r²SCAN gives titanium (space group P6₃/mmc, hexagonal) a CIELAB lightness L* of 78, an a* of 1, a CIE 1976 b* coordinate of 0.00 and a CIELAB chroma of 1.
r²SCAN gives Al₂Au₂Sn (space group P6₃/mmc, hexagonal) a CIELAB lightness L* of 85, an a* of 1, a CIE 1976 b* coordinate of -5 and a CIELAB chroma of 5.
r²SCAN gives AuRh₂Ti (space group P4/mmm, tetragonal) a CIELAB lightness L* of 85, an a* of -1, a CIE 1976 b* coordinate of -2 and a CIELAB chroma of 2.
r²SCAN predicts that SrPt2In3 (space group Cmcm) has a CIELAB lightness L* of 79, an a* of -1, a CIE 1976 b* coordinate of 2 and a CIELAB chroma of 2.
r2SCAN+rVV10 predicts that La4SnAs2Se (space group P2/m) has a CIELAB lightness L* of 63, an a* of -1, a CIE 1976 b* coordinate of 0.00 and a CIELAB chroma of 1.
r²SCAN predicts that Ir₃Rh₃W₂ (space group Amm2, orthorhombic) has a CIELAB lightness L* of 83, an a* of -1, a CIE 1976 b* coordinate of -1 and a CIELAB chroma of 2.
r²SCAN predicts that BaCu₃In₂ (space group Cmcm, orthorhombic) has a CIELAB lightness L* of 82, an a* of 2, a CIE 1976 b* coordinate of 3 and a CIELAB chroma of 4.
r²SCAN gives La2NiPt3Sb4 (space group P-4m2) a CIELAB lightness L* of 76, an a* of 0.00, a CIE 1976 b* coordinate of 5 and a CIELAB chroma of 5.
r²SCAN gives Si₇Ti₄Zn (space group I4̄m2, tetragonal) a CIELAB lightness L* of 77, an a* of 0.00, a CIE 1976 b* coordinate of 2 and a CIELAB chroma of 2.
r²SCAN gives As₂BaIr (space group Cmcm, orthorhombic) a CIELAB lightness L* of 72, an a* of 0.00, a CIE 1976 b* coordinate of 1 and a CIELAB chroma of 2.
r²SCAN predicts that CuSi₃Sr₂ (space group Fmmm, orthorhombic) has a CIELAB lightness L* of 68, an a* of -1, a CIE 1976 b* coordinate of -5 and a CIELAB chroma of 6.
r²SCAN gives Al₂AuBa (space group Cmcm, orthorhombic) a CIELAB lightness L* of 73, an a* of 2, a CIE 1976 b* coordinate of 3 and a CIELAB chroma of 4.
r²SCAN gives CuPtScY (space group Amm2, orthorhombic) a CIELAB lightness L* of 77, an a* of 1, a CIE 1976 b* coordinate of 8 and a CIELAB chroma of 8.
r²SCAN gives GdIr2 (space group Fd-3m) a CIELAB lightness L* of 85, an a* of 0.00, a CIE 1976 b* coordinate of 1 and a CIELAB chroma of 1.
r²SCAN predicts that BaCu₃S₃ (space group Pm3̄n, cubic) has a CIELAB lightness L* of 49, an a* of -2, a CIE 1976 b* coordinate of -16 and a CIELAB chroma of 16.
r²SCAN gives Au₅Ca₄Cu₂ (space group P2/m, monoclinic) a CIELAB lightness L* of 78, an a* of -1, a CIE 1976 b* coordinate of 3 and a CIELAB chroma of 3.
r²SCAN gives CHfSZr (space group P6₃mc, hexagonal) a CIELAB lightness L* of 73, an a* of 2, a CIE 1976 b* coordinate of 7 and a CIELAB chroma of 7.
r²SCAN gives LaPtZn₂ (space group Cmcm, orthorhombic) a CIELAB lightness L* of 79, an a* of -1, a CIE 1976 b* coordinate of 1 and a CIELAB chroma of 1.
r²SCAN predicts that ScMoGa (space group Imma) has a CIELAB lightness L* of 79, an a* of -2, a CIE 1976 b* coordinate of 2 and a CIELAB chroma of 3.
r²SCAN predicts that AgPd (space group C2/m, monoclinic) has a CIELAB lightness L* of 80, an a* of 2, a CIE 1976 b* coordinate of 4 and a CIELAB chroma of 5.
r²SCAN predicts that CoGaRh₂ (space group P4/mmm, tetragonal) has a CIELAB lightness L* of 78, an a* of 2, a CIE 1976 b* coordinate of 1 and a CIELAB chroma of 2.
r²SCAN predicts that AgIn₈Pt₆ (space group R3̄, rhombohedral) has a CIELAB lightness L* of 80, an a* of 1, a CIE 1976 b* coordinate of 4 and a CIELAB chroma of 4.
r²SCAN predicts that AlSiSr (space group P6₃/mmc, hexagonal) has a CIELAB lightness L* of 67, an a* of -5, a CIE 1976 b* coordinate of -5 and a CIELAB chroma of 7.
r²SCAN predicts that PaPdSi (space group P3m1) has a CIELAB lightness L* of 76, an a* of 7, a CIE 1976 b* coordinate of 0.00 and a CIELAB chroma of 7.